DFT results

We ran PBE on Hf2SiGeO8 (space group C222) and found that its formation energy from the elements is -2.7 eV atom⁻¹.
We ran r2SCAN on WMo (space group Cmmm, orthorhombic) (remark: doubtful: it includes the strain energy of another functional's geometry) and found that its formation energy from the elements is 0.0 eV atom⁻¹.
We ran r2SCAN+SOC on L12 Ag3In (remark: doubtful: it includes the strain energy of another functional's geometry) and found that its formation energy from the elements is 0.0 eV atom⁻¹.
We ran MACE-MPA-0 (machine-learned potential) on InGa2AsSb2 (space group P3m1) and found that its formation energy from the elements is -0.1 eV atom⁻¹.